DFT results

Calculations on monoclinic BaSrNi intermetallic (space group P2_1/m) with r²SCAN+rVV10 yield a plasma frequency of 1.85 eV, a rms Fermi velocity of 2.84 ×10⁵ m/s, a resistivity times mean free path of 44.3 ×10⁻¹⁶ Ω m², a lowest plasma frequency of 1.20 eV, a highest plasma frequency of 2.27 eV and a resistivity times mean free path along best axis of 27.7 ×10⁻¹⁶ Ω m².

Calculations on Sr3In2Sn4 (space group C2/m) with r2SCAN yield a colour CIELAB (L*) of 74, a colour CIELAB (a*) of -1, a colour CIELAB (b*) of -1 and a colour CIELAB (C*) of 2.

Calculations on orthorhombic ordered Mg0.5Zn0.5Pt (space group Cmmm) with r2SCAN yield a colour CIELAB (L*) of 81, a colour CIELAB (a*) of 0.00, a colour CIELAB (b*) of 5 and a colour CIELAB (C*) of 5.

Calculations on C2H2O4·2H2O (space group P21/c) with r²SCAN+rVV10 yield a theoretical band gap of 4.07 eV.

Calculations on tetragonal palladium platinum germanide (Pd5Pt4Ge4) (space group I4/m) with r2SCAN yield a states at the Fermi level of 0.27 per eV per atom.

With r2SCAN, we obtain for tetragonal barium titanium tantalum oxide (Ba3TiTa4O15) (space group P4/mbm) a hole mass (along c) of 1.9 m_e.

With r2SCAN, we obtain for cubic ruthenium iron silicide (Ru2FeSi) (space group Fm-3m) a states at the Fermi level per eV per atom of its element (Ru 4d) of 0.80, a states at the Fermi level per eV per atom of its element (Fe 3d) of 0.29 and a states at the Fermi level per eV per atom of its element (Si 3p) of 0.062.

Calculations on hexagonal Y2Ni3Ga6 intermetallic (space group P-62m) with r2SCAN yield an interband ε2 (0.5 eV) of 108, an interband ε2 (0.75 eV) of 100, an interband ε2 (1 eV) of 49, an interband ε2 (1.25 eV) of 29, an interband ε2 (1.5 eV) of 16 and an interband ε2 (2 eV) of 11.

Calculations on TlInHfF6 (space group P42nm) with r2SCAN yield an electrons per atom (filled shells, In 5p) of 0.4, a band centre from the valence band top (filled shells, In 5p) of -3.71 eV, an electrons per atom (filled shells, Hf 5d) of 1.5, a band centre from the valence band top (filled shells, Hf 5d) of -4.99 eV, an electrons per atom (filled shells, F 2p) of 5.6 and a band centre from the valence band top (filled shells, F 2p) of -4.05 eV.

Calculations on triclinic C22H28CuN2O10 (space group P-1) with r²SCAN+rVV10 yield an electrons per atom (filled shells, C 2p) of 2.6, a band centre from the valence band top (filled shells, C 2p) of -5.87 eV, an electrons per atom (filled shells, O 2p) of 4.5 and a band centre from the valence band top (filled shells, O 2p) of -4.42 eV.

Calculations on trigonal cesium sodium technetium bromide (CsNaTcBr6) (space group P-31c) with r²SCAN+rVV10 yield a quadrupole coupling size (Na) of 0.767 MHz, a highest NQR line (Na) of 0.384 MHz, a field gradient Vzz (Tc) of -0.28 ×10²¹ V/m², a field gradient's asymmetry (Tc) of 0.01, a quadrupole coupling size (Tc) of 0.883 MHz and a highest NQR line (Tc) of 0.147 MHz.

With r2SCAN, we obtain for orthorhombic Sc4PtAu3 intermetallic (space group Pmm2) a nearest neighbours (Sc–Pt) of 2.69 Å and a nearest neighbours (Sc–Au) of 2.77 Å.

With r2SCAN, we obtain for orthorhombic Y2Au3Al5 intermetallic (space group Ibam) a wavelength (dip in reflectance) of 500 nm and a reflectance (dip in reflectance) of 47 %.

Calculations on LaCoAl4 (space group Cmcm) with r2SCAN yield a field gradient Vzz (La) of 9.37 ×10²¹ V/m², a field gradient's asymmetry (La) of 0.69, a quadrupole coupling size (La) of 46.7 MHz, a highest NQR line (La) of 9.50 MHz, a field gradient Vzz (Co) of 1.34 ×10²¹ V/m² and a field gradient's asymmetry (Co) of 0.20.

With r2SCAN, we obtain for orthorhombic Ba3Cu2In9 intermetallic (space group Immm) a volume of 27.5 Å³/atom.

With r2SCAN, we obtain for Sc3AgAl (space group Cmcm) a plasma frequency of 2.72 eV, a rms Fermi velocity of 2.89 ×10⁵ m/s, a resistivity times mean free path of 21.9 ×10⁻¹⁶ Ω m², a lowest plasma frequency of 1.83 eV, a highest plasma frequency of 3.07 eV and a resistivity times mean free path along best axis of 17.9 ×10⁻¹⁶ Ω m².

With r2SCAN, we obtain for tetragonal Tl5IF8 (space group I-4) an energy above hull of 79 meV/atom, a cohesive energy of 3.11 eV/atom, a density of 7.22 g/cm³ and a formation energy with spin-orbit coupling of -1.715 eV/atom.

With r2SCAN, we obtain for tetragonal V2NiPd9 intermetallic (space group P4/mmm) a theoretical band gap of 0.00 eV.

With r2SCAN, we obtain for tetragonal MgNiRh2 intermetallic (space group P4/mmm) an energy of formation of -0.18 eV/atom.

Calculations on YZrNi8B2 (space group P6/mmm) with r2SCAN (remark: metallic, and in good metals electrons carry most of the heat) yield a bulk over shear modulus of 2.18, a longitudinal sound speed of 6.23 km/s, a transverse sound speed of 3.33 km/s, a mean sound speed of 3.72 km/s, a Debye temperature of 486 K and a minimum lattice thermal conductivity of 1.4 W/(m K).

Calculations on orthorhombic strontium tin telluride (Sr2SnTe4) (space group Ama2) with r²SCAN+rVV10 yield a bulk over shear modulus of 1.97, a longitudinal sound speed of 2.84 km/s, a transverse sound speed of 1.56 km/s, a mean sound speed of 1.74 km/s, a Debye temperature of 156 K and a minimum lattice thermal conductivity of 0.30 W/(m K).

With r2SCAN, we obtain for Ba3Y2H2O5 (space group Imm2) a r2SCAN gap without the coupling of 4.06 eV.

Calculations on monoclinic NaLa(SeO3)2 (space group P2_1/c) with r²SCAN shifted to the HSE06 gap yield an onset of direct absorption at 1 per μm of 5.34 eV, a theoretical onset above band gap of 0.29 eV, an onset of direct absorption at 10 per μm of 5.80 eV, a direct absorption at 589 nm of 0.00 per μm and an efficiency of an ideal solar cell 0.5 μm thick by direct absorption of 0.0 %.

With r2SCAN, we obtain for triclinic lanthanum manganese carbide (LaMnC) (space group P-1) a plasma frequency of 0.94 eV, a rms Fermi velocity of 1.58 ×10⁵ m/s, a resistivity times mean free path of 93.7 ×10⁻¹⁶ Ω m², a lowest plasma frequency of 0.66 eV, a highest plasma frequency of 1.16 eV and a resistivity times mean free path along best axis of 65.6 ×10⁻¹⁶ Ω m².

Calculations on tetragonal Sr2AuIn8 intermetallic (space group P4/mmm) with r2SCAN yield a nearest neighbours (Au–In) of 2.89 Å, a nearest neighbours (In–In) of 3.11 Å and a nearest neighbours (Sr–In) of 3.34 Å.

With r2SCAN, we obtain for orthorhombic protactinium nickel silicide (Pa2NiSi3) (space group Pmm2) a field gradient Vzz (Ni) of -1.49 ×10²¹ V/m², a field gradient's asymmetry (Ni) of 0.16, a quadrupole coupling size (Ni) of 5.82 MHz and a highest NQR line (Ni) of 2.92 MHz.

Calculations on triclinic potassium gallium tin fluoride (KGaSn2F8) (space group P-1) with r2SCAN yield an electron density of states mass of 1.1 m_e, an effective density of conduction states at 300 K of 2.8e+19 per cm³, a distance to the next conduction band of 1.19 eV, a hole mass of 1.9 m_e, a hole density of states mass of 3.5 m_e and an effective density of valence states at 300 K of 1.6e+20 per cm³.

With r2SCAN, we obtain for hexagonal BaTl2 intermetallic (space group P6_3/mmc) a permittivity at 633 nm (ε1) of -12 and a permittivity at 633 nm (ε2) of 24.

Calculations on trigonal Zr2CoCuSn2 intermetallic (space group P3m1) with r2SCAN yield a quadrupole coupling size (Cu) of 3.62 MHz and a highest NQR line (Cu) of 1.81 MHz.

Calculations on tetragonal V2MnRh intermetallic (space group P4/mmm) with r2SCAN yield a plasma frequency of 4.96 eV, a rms Fermi velocity of 4.03 ×10⁵ m/s, a resistivity times mean free path of 8.84 ×10⁻¹⁶ Ω m², a lowest plasma frequency of 4.79 eV, a highest plasma frequency of 5.29 eV and a resistivity times mean free path along best axis of 8.48 ×10⁻¹⁶ Ω m².

With r2SCAN, we obtain for cubic CaAgZn4 intermetallic (space group F-43m) a permittivity at 633 nm (ε1) of -18 and a permittivity at 633 nm (ε2) of 33.

With r2SCAN, we obtain for tetragonal Fe3ZnAl4 intermetallic (space group P4/mmm) a plasma frequency of 3.43 eV, a rms Fermi velocity of 3.64 ×10⁵ m/s, a resistivity times mean free path of 16.5 ×10⁻¹⁶ Ω m², a lowest plasma frequency of 3.42 eV, a highest plasma frequency of 3.43 eV and a resistivity times mean free path along best axis of 15.9 ×10⁻¹⁶ Ω m².